1. cubic Cs2SiH6 (space group Fm-3m): GAM calculated band gap 2.11 eV
2. C2H4As4 (space group Cc): PBEsol+D3 volume 14.9 Å³/atom